Relaxed structures from a DFT study of interstitial C at the 90° Shockley partial in Ge (Fd-3m)

They can include metastable forms and reference structures, such as a clean host or a free molecule. Learned potentials proposed many of the starting structures, and made any amorphous part.

The defect in the dipole's cell (CGe576, charge -1, net moment 1 μB), relaxed in r2SCAN:
577
Lattice="19.6782 -19.7375 0.0104 21.9969 19.7375 -0.0297 0 0 16.0607" pbc="T T T"
Ge 20.498 -16.854 0.012
Ge 22.78 -16.016 0.012
Ge 15.724 -13.572 0.01
Ge 22.693 -13.558 0.01
Ge 18.044 -12.741 0.013
Ge 24.972 -12.69 0.007
Ge 11.006 -10.293 0.02
Ge 18.019 -10.272 0.01
Ge 24.949 -10.247 0.005
Ge 20.342 -9.451 0.009
Ge 20.377 -6.988 0.01
Ge 27.278 -6.987 -0.002
Ge 15.734 -6.158 0.004
Ge 22.702 -6.162 0.007
Ge 29.584 -6.18 0.019
Ge 8.611 -6.141 0.01
Ge 15.838 -3.688 0.005
Ge 22.815 -3.701 0.008
Ge 29.627 -3.735 0.032
Ge 3.824 -2.874 0.017
Ge 18.213 -2.881 0.005
Ge 25.147 -2.877 -0.003
Ge 18.53 -0.429 0.011
Ge 1.126 0.417 0.023
Ge 20.867 0.415 -0.005
Ge 28.185 2.835 -0.002
Ge 35.506 2.801 0
Ge 7.669 2.919 -0.005
Ge 21.157 2.868 0.006
Ge 14.356 3.017 0.017
Ge 23.504 3.7 0.008
Ge 37.808 3.695 -0.007
Ge 16.661 3.759 0.004
Ge 30.637 6.113 0.032
Ge 16.722 6.195 0.003
Ge 23.612 6.162 0.003
Ge 32.993 6.94 -0.006
Ge 19.026 7.005 -0.002
Ge 25.953 6.977 0.009
Ge 25.981 9.446 0
Ge 19.046 9.453 -0.004
Ge 14.459 10.25 0.015
Ge 21.349 10.283 -0.009
Ge 28.315 10.263 0.009
Ge 14.43 12.681 0.041
Ge 21.311 12.741 -0.016
Ge 28.288 12.741 -0.006
Ge 23.616 13.567 -0.015
Ge 23.518 16.027 -0.02
Ge 31.917 -2.923 0.114
Ge 3.491 -0.411 0.079
Ge 7.946 0.451 0.072
Ge 30.591 3.624 0.066
Ge 13.922 0.64 0.277
Ge 32.526 -0.635 0.9
Ge 11.602 0.649 1.307
Ge 34.846 -0.628 1.772
Ge 11.04 3.001 1.843
Ge 12.198 -6.08 1.945
Ge 12.234 -3.575 1.877
Ge 39.34 0.416 1.947
Ge 8.714 7.069 1.938
Ge 17.038 -16.855 2.014
Ge 19.333 -16.016 2.021
Ge 19.23 -13.558 2.017
Ge 26.122 -13.525 1.999
Ge 14.499 -12.797 2.018
Ge 21.533 -12.731 2.015
Ge 14.5 -10.299 2.011
Ge 21.503 -10.274 2.013
Ge 28.377 -10.247 1.982
Ge 16.839 -9.464 2.02
Ge 30.691 -9.493 2.001
Ge 9.837 -9.43 2.028
Ge 23.806 -9.437 2.014
Ge 30.687 -7.074 2.007
Ge 16.876 -6.983 2.024
Ge 23.836 -6.986 2.014
Ge 9.843 -6.921 2.014
Ge 19.222 -6.17 2.02
Ge 26.146 -6.166 2.006
Ge 5.031 -3.684 2.03
Ge 19.333 -3.703 2.025
Ge 26.237 -3.712 2.012
Ge 35.223 -3.031 2.006
Ge 21.682 -2.875 2.014
Ge 28.547 -2.908 2.045
Ge 7.353 -2.824 2.042
Ge 14.68 -2.816 1.99
Ge 21.956 -0.417 2.011
Ge 28.778 -0.441 2.006
Ge 17.494 0.417 2.04
Ge 24.318 0.41 1.972
Ge 4.26 2.888 2.013
Ge 17.721 2.872 2.014
Ge 24.651 2.864 2.013
Ge 34.158 3.523 1.999
Ge 20.042 3.702 2.014
Ge 27.041 3.665 2.022
Ge 6.505 3.77 1.98
Ge 13.271 3.897 1.998
Ge 34.153 6.048 1.996
Ge 27.12 6.143 2.017
Ge 20.147 6.16 2.006
Ge 13.298 6.302 2.009
Ge 15.61 7.027 2.011
Ge 22.466 6.994 2.007
Ge 29.502 9.442 2.023
Ge 15.613 9.453 2.015
Ge 22.499 9.457 2.002
Ge 17.903 10.279 2.001
Ge 24.82 10.284 2.003
Ge 17.862 12.724 1.991
Ge 24.793 12.751 1.997
Ge 20.149 13.558 1.991
Ge 27.113 13.585 2.001
Ge 20.046 16.01 1.976
Ge 22.324 16.85 1.982
Ge 21.997 19.312 1.98
Ge 32.974 -6.276 2.085
Ge 32.946 -3.851 2.114
Ge 15.178 -0.386 2.086
Ge 4.664 0.437 2.086
Ge 31.689 2.77 2.127
Ge 29.481 6.943 2.052
Ge 7.079 -0.353 2.197
Ge 31.055 0.369 2.5
Ge 11.741 -0.355 3.612
Ge 35.831 0.365 3.827
Ge 11.131 -2.763 3.912
Ge 38.213 -0.434 3.932
Ge 9.883 3.854 3.863
Ge 9.871 6.277 3.921
Ge 20.507 -16.85 4.027
Ge 22.786 -16.01 4.031
Ge 15.727 -13.58 4.02
Ge 22.687 -13.559 4.023
Ge 18.047 -12.748 4.023
Ge 24.974 -12.727 4.017
Ge 11.005 -10.299 4.03
Ge 18.022 -10.281 4.022
Ge 24.938 -10.283 4.016
Ge 20.343 -9.459 4.021
Ge 27.231 -9.465 3.998
Ge 13.334 -9.427 4.01
Ge 20.379 -6.997 4.022
Ge 27.235 -7.037 4.011
Ge 13.351 -6.922 3.987
Ge 29.545 -6.304 4.01
Ge 22.698 -6.165 4.021
Ge 15.714 -6.13 4.029
Ge 8.681 -6.049 4.032
Ge 29.568 -3.898 4.026
Ge 36.345 -3.785 4.028
Ge 22.803 -3.708 4.02
Ge 15.791 -3.648 4.038
Ge 8.668 -3.529 4.024
Ge 3.797 -2.884 4.026
Ge 18.186 -2.865 4.034
Ge 25.124 -2.883 4.018
Ge 3.462 -0.421 4.03
Ge 25.346 -0.425 4.012
Ge 1.13 0.423 3.998
Ge 20.86 0.416 4.048
Ge 27.663 0.377 3.994
Ge 35.491 2.828 3.975
Ge 14.293 2.906 3.983
Ge 21.161 2.871 4.023
Ge 7.617 3.017 4.015
Ge 16.61 3.699 4.017
Ge 23.508 3.703 4.017
Ge 37.809 3.69 3.985
Ge 16.704 6.149 4.012
Ge 23.617 6.171 4.014
Ge 32.995 6.928 4.013
Ge 19.01 6.979 4.012
Ge 25.959 6.994 4.016
Ge 12.159 7.069 4.013
Ge 19.038 9.432 4.004
Ge 12.154 9.487 4.017
Ge 25.997 9.471 4.011
Ge 14.47 10.235 4.028
Ge 21.34 10.27 4.009
Ge 28.334 10.311 4.018
Ge 21.305 12.728 3.999
Ge 28.333 12.804 4.007
Ge 16.725 13.513 4.015
Ge 23.606 13.557 4.001
Ge 23.5 16.015 3.99
Ge 18.907 16.845 3.989
Ge 31.801 -3.007 4.149
Ge 18.493 -0.412 4.094
Ge 14.037 0.445 4.067
Ge 28.159 2.815 4.06
Ge 30.637 6.094 4.088
Ge 14.455 12.656 4.05
Ge 30.601 3.59 4.161
Ge 8.044 0.628 4.301
Ge 31.206 -0.666 4.743
Ge 10.354 0.64 5.344
Ge 28.911 -0.646 5.809
Ge 34.932 -0.455 5.912
Ge 39.361 0.414 5.946
Ge 10.918 2.98 5.872
Ge 17.015 -16.862 6.03
Ge 19.317 -16.027 6.035
Ge 19.221 -13.567 6.035
Ge 26.119 -13.511 6.039
Ge 14.552 -12.74 6.028
Ge 21.525 -12.742 6.033
Ge 14.527 -10.261 6.015
Ge 21.491 -10.285 6.032
Ge 28.384 -10.26 6
Ge 23.795 -9.458 6.024
Ge 30.685 -9.465 6.033
Ge 9.835 -9.438 6.038
Ge 16.86 -9.446 6.028
Ge 16.893 -6.976 6.025
Ge 23.817 -7.01 6.029
Ge 30.683 -7.045 6.038
Ge 9.843 -6.933 6.035
Ge 19.235 -6.167 6.029
Ge 26.122 -6.206 6.021
Ge 12.192 -6.088 6.012
Ge 26.18 -3.77 6.029
Ge 5.009 -3.704 6.028
Ge 19.345 -3.706 6.03
Ge 12.222 -3.586 5.988
Ge 28.482 -3.028 6.013
Ge 21.692 -2.874 6.031
Ge 35.176 -2.929 6.003
Ge 7.312 -2.819 6.02
Ge 21.978 -0.421 6.045
Ge 24.307 0.424 6.034
Ge 4.263 2.9 6.028
Ge 17.706 2.869 6.034
Ge 24.63 2.877 6.034
Ge 13.229 3.74 6
Ge 20.037 3.695 6.029
Ge 27.002 3.691 6.039
Ge 34.316 3.667 6.022
Ge 6.514 3.792 6.043
Ge 34.23 6.144 6.014
Ge 13.265 6.185 6.006
Ge 20.142 6.158 6.024
Ge 27.105 6.162 6.031
Ge 8.729 7.045 5.956
Ge 15.579 6.967 6.017
Ge 22.466 6.985 6.024
Ge 15.605 9.4 6.021
Ge 22.496 9.448 6.018
Ge 29.492 9.465 6.031
Ge 17.9 10.239 6.014
Ge 24.817 10.273 6.019
Ge 17.877 12.681 6.006
Ge 24.784 12.739 6.01
Ge 20.153 13.553 6.006
Ge 27.102 13.569 6.013
Ge 20.067 16.012 5.997
Ge 22.344 16.854 6.003
Ge 22.042 19.321 5.984
Ge 32.987 -6.285 6.059
Ge 32.962 -3.864 6.092
Ge 14.636 -2.814 6.072
Ge 6.793 -0.382 6.128
Ge 4.486 0.432 6.067
Ge 17.324 0.425 6.107
Ge 31.993 2.802 6.134
Ge 29.457 6.98 6.055
Ge 14.896 -0.347 6.209
Ge 32.661 0.387 6.337
Ge 10.223 -0.389 7.623
Ge 10.849 -2.801 7.918
Ge 27.923 0.343 7.895
Ge 36.026 0.368 7.922
Ge 9.885 3.84 7.913
Ge 20.496 -16.854 8.047
Ge 22.779 -16.018 8.045
Ge 15.732 -13.566 8.042
Ge 22.691 -13.559 8.041
Ge 18.05 -12.737 8.044
Ge 24.97 -12.693 8.038
Ge 11.008 -10.291 8.047
Ge 18.021 -10.269 8.042
Ge 24.947 -10.251 8.035
Ge 13.345 -9.451 8.026
Ge 20.344 -9.449 8.04
Ge 27.248 -9.434 8.009
Ge 13.379 -6.963 8.003
Ge 20.378 -6.987 8.042
Ge 27.272 -6.995 8.026
Ge 15.735 -6.157 8.036
Ge 22.702 -6.162 8.039
Ge 29.58 -6.201 8.044
Ge 8.61 -6.14 8.041
Ge 29.619 -3.758 8.048
Ge 36.338 -3.799 7.983
Ge 8.525 -3.664 8.029
Ge 15.839 -3.688 8.038
Ge 22.81 -3.7 8.044
Ge 18.214 -2.879 8.041
Ge 25.141 -2.875 8.037
Ge 25.506 -0.428 7.978
Ge 38.334 -0.436 7.98
Ge 20.872 0.414 8.043
Ge 28.206 2.813 8.001
Ge 35.523 2.812 8.028
Ge 7.668 2.918 8.026
Ge 21.157 2.868 8.042
Ge 14.355 3.017 8.049
Ge 23.504 3.699 8.048
Ge 37.823 3.704 8.023
Ge 16.66 3.76 8.037
Ge 30.646 6.101 8.036
Ge 16.721 6.195 8.036
Ge 23.611 6.162 8.038
Ge 9.862 6.261 7.966
Ge 32.997 6.941 8.018
Ge 12.16 7.036 8.009
Ge 19.025 7.004 8.032
Ge 25.952 6.977 8.042
Ge 25.98 9.447 8.032
Ge 12.157 9.457 8.015
Ge 19.046 9.451 8.03
Ge 14.473 10.21 8.023
Ge 21.349 10.283 8.025
Ge 28.313 10.266 8.044
Ge 14.459 12.627 8.031
Ge 21.312 12.741 8.02
Ge 28.286 12.744 8.028
Ge 16.727 13.501 7.998
Ge 23.616 13.569 8.02
Ge 23.519 16.029 8.017
Ge 18.905 16.834 7.997
Ge 31.938 -3.025 8.128
Ge 3.824 -2.873 8.053
Ge 3.485 -0.411 8.117
Ge 18.533 -0.427 8.052
Ge 1.117 0.416 8.07
Ge 7.942 0.45 8.102
Ge 30.616 3.601 8.061
Ge 13.921 0.64 8.309
Ge 32.5 -0.667 8.539
Ge 11.6 0.649 9.338
Ge 34.747 -0.641 9.734
Ge 12.234 -3.576 9.907
Ge 11.04 3.001 9.874
Ge 26.12 -13.527 10.031
Ge 14.502 -12.794 10.048
Ge 21.533 -12.731 10.047
Ge 14.502 -10.296 10.042
Ge 21.504 -10.273 10.044
Ge 28.374 -10.252 10.013
Ge 30.684 -9.493 10.033
Ge 23.808 -9.435 10.045
Ge 30.681 -7.074 10.041
Ge 23.842 -6.983 10.045
Ge 9.843 -6.924 10.043
Ge 26.153 -6.162 10.036
Ge 12.198 -6.081 9.975
Ge 26.254 -3.707 10.044
Ge 35.233 -3.028 10.002
Ge 14.68 -2.816 10.021
Ge 21.995 -0.417 10.048
Ge 28.822 -0.445 10.017
Ge 24.381 0.399 10.019
Ge 39.33 0.411 10.03
Ge 4.258 2.887 10.046
Ge 17.72 2.877 10.05
Ge 24.67 2.857 10.042
Ge 34.171 3.535 10.021
Ge 27.065 3.645 10.042
Ge 20.042 3.703 10.049
Ge 6.503 3.768 10.012
Ge 13.269 3.897 10.03
Ge 27.131 6.127 10.037
Ge 34.158 6.056 10.021
Ge 20.146 6.161 10.04
Ge 13.296 6.302 10.041
Ge 15.609 7.029 10.044
Ge 22.465 6.994 10.041
Ge 8.712 7.065 9.968
Ge 29.507 9.427 10.047
Ge 15.611 9.454 10.049
Ge 22.498 9.457 10.036
Ge 17.902 10.279 10.035
Ge 24.819 10.283 10.036
Ge 17.86 12.724 10.03
Ge 24.792 12.75 10.031
Ge 20.146 13.559 10.027
Ge 27.112 13.584 10.035
Ge 20.042 16.01 10.018
Ge 22.321 16.85 10.021
Ge 21.99 19.311 10.037
Ge 17.033 -16.858 10.054
Ge 19.329 -16.017 10.056
Ge 19.229 -13.558 10.05
Ge 16.841 -9.462 10.052
Ge 9.838 -9.434 10.057
Ge 16.88 -6.981 10.056
Ge 33.001 -6.378 10.062
Ge 19.226 -6.168 10.053
Ge 33.021 -3.988 10.066
Ge 5.03 -3.685 10.065
Ge 19.339 -3.7 10.06
Ge 21.69 -2.872 10.053
Ge 28.572 -2.905 10.065
Ge 7.352 -2.824 10.075
Ge 15.177 -0.385 10.119
Ge 4.663 0.436 10.121
Ge 17.493 0.421 10.076
Ge 31.712 2.778 10.119
Ge 29.495 6.921 10.072
Ge 7.078 -0.353 10.229
Ge 31.131 0.367 10.187
Ge 11.74 -0.356 11.642
Ge 11.13 -2.764 11.942
Ge 35.658 0.329 11.878
Ge 9.884 3.855 11.894
Ge 24.976 -12.722 12.048
Ge 24.944 -10.276 12.047
Ge 27.238 -9.453 12.028
Ge 13.335 -9.426 12.04
Ge 27.252 -7.02 12.042
Ge 13.352 -6.922 12.018
Ge 29.556 -6.252 12.045
Ge 38.114 -0.435 11.983
Ge 1.134 0.424 12.041
Ge 35.456 2.814 12.015
Ge 14.292 2.907 12.014
Ge 7.618 3.017 12.046
Ge 23.519 3.698 12.045
Ge 37.784 3.674 12.019
Ge 16.699 6.16 12.05
Ge 23.623 6.166 12.042
Ge 9.87 6.278 11.952
Ge 33 6.929 12.042
Ge 19.008 6.982 12.045
Ge 25.968 6.982 12.04
Ge 12.158 7.072 12.045
Ge 19.034 9.434 12.039
Ge 12.151 9.49 12.05
Ge 26.001 9.462 12.037
Ge 21.337 10.271 12.042
Ge 28.34 10.298 12.045
Ge 21.3 12.729 12.035
Ge 28.336 12.795 12.035
Ge 16.711 13.528 12.045
Ge 23.603 13.556 12.035
Ge 23.496 16.014 12.027
Ge 18.886 16.856 12.021
Ge 20.505 -16.85 12.062
Ge 22.785 -16.007 12.063
Ge 15.716 -13.591 12.053
Ge 22.688 -13.556 12.055
Ge 18.039 -12.754 12.055
Ge 11.007 -10.3 12.059
Ge 18.021 -10.285 12.054
Ge 20.344 -9.46 12.052
Ge 20.385 -6.996 12.053
Ge 22.707 -6.162 12.053
Ge 8.681 -6.053 12.062
Ge 15.716 -6.129 12.06
Ge 29.612 -3.827 12.067
Ge 36.319 -3.765 12.058
Ge 22.824 -3.704 12.053
Ge 15.792 -3.648 12.068
Ge 8.669 -3.531 12.054
Ge 31.931 -3.148 12.056
Ge 3.793 -2.885 12.061
Ge 18.188 -2.864 12.065
Ge 25.153 -2.88 12.056
Ge 3.464 -0.421 12.067
Ge 18.503 -0.411 12.123
Ge 25.451 -0.429 12.055
Ge 14.034 0.445 12.097
Ge 20.876 0.415 12.076
Ge 27.805 0.371 12.074
Ge 28.191 2.819 12.085
Ge 21.169 2.87 12.052
Ge 16.606 3.707 12.051
Ge 30.654 6.071 12.109
Ge 14.467 10.24 12.066
Ge 14.445 12.66 12.092
Ge 31.872 -0.749 12.212
Ge 30.622 3.564 12.187
Ge 8.048 0.629 12.331
Ge 10.357 0.641 13.375
C 30.915 -0.493 13.839
Ge 34.584 -0.475 13.935
Ge 10.919 2.982 13.902
Ge 14.528 -10.26 14.046
Ge 28.383 -10.257 14.031
Ge 12.192 -6.09 14.042
Ge 12.222 -3.587 14.017
Ge 35.143 -2.908 14.04
Ge 7.314 -2.821 14.049
Ge 29.034 -0.551 13.999
Ge 39.329 0.405 13.967
Ge 13.23 3.742 14.03
Ge 34.226 6.148 14.048
Ge 13.265 6.188 14.037
Ge 8.729 7.048 13.987
Ge 22.498 9.447 14.046
Ge 17.893 10.248 14.046
Ge 24.82 10.268 14.046
Ge 17.862 12.692 14.037
Ge 24.786 12.735 14.038
Ge 20.141 13.558 14.038
Ge 27.105 13.564 14.041
Ge 20.046 16.016 14.03
Ge 22.328 16.853 14.034
Ge 22.021 19.32 14.013
Ge 17.003 -16.868 14.06
Ge 19.307 -16.03 14.065
Ge 19.218 -13.569 14.065
Ge 26.12 -13.509 14.07
Ge 14.546 -12.737 14.059
Ge 21.523 -12.742 14.064
Ge 21.494 -10.284 14.063
Ge 23.798 -9.453 14.055
Ge 30.68 -9.457 14.063
Ge 9.837 -9.443 14.069
Ge 16.86 -9.444 14.058
Ge 16.895 -6.975 14.055
Ge 23.829 -7.004 14.061
Ge 30.672 -7.036 14.07
Ge 9.843 -6.937 14.066
Ge 32.969 -6.272 14.109
Ge 19.238 -6.166 14.057
Ge 26.136 -6.191 14.052
Ge 32.945 -3.853 14.146
Ge 26.234 -3.753 14.06
Ge 5.012 -3.708 14.056
Ge 19.351 -3.705 14.057
Ge 21.7 -2.872 14.058
Ge 28.531 -2.948 14.062
Ge 14.635 -2.815 14.101
Ge 22.001 -0.42 14.068
Ge 4.496 0.434 14.096
Ge 17.323 0.426 14.131
Ge 24.34 0.417 14.051
Ge 4.266 2.901 14.058
Ge 17.707 2.869 14.061
Ge 24.644 2.872 14.061
Ge 20.039 3.696 14.055
Ge 27.015 3.687 14.065
Ge 34.303 3.675 14.066
Ge 6.516 3.794 14.073
Ge 20.144 6.158 14.052
Ge 27.111 6.157 14.059
Ge 15.574 6.984 14.057
Ge 22.469 6.983 14.05
Ge 29.467 6.962 14.081
Ge 15.594 9.423 14.069
Ge 29.497 9.451 14.059
Ge 6.799 -0.383 14.158
Ge 14.895 -0.347 14.237
Ge 31.97 2.838 14.211
Ge 32.297 0.427 14.758
Ge 10.225 -0.389 15.653
Ge 10.85 -2.801 15.948
Ge 35.923 0.347 15.869
Ge 9.887 3.843 15.943
Ge 27.251 -9.427 16.04
Ge 13.378 -6.964 16.033
Ge 36.309 -3.785 16.023
Ge 25.485 -0.426 16.032
Ge 38.265 -0.433 15.982
Ge 27.872 0.377 15.972
Ge 9.863 6.264 15.996
Ge 12.162 7.039 16.038
Ge 12.156 9.461 16.043
Ge 16.712 13.514 16.031
Ge 18.881 16.842 16.031
Ge 13.344 -9.451 16.056
Ge 8.527 -3.665 16.058
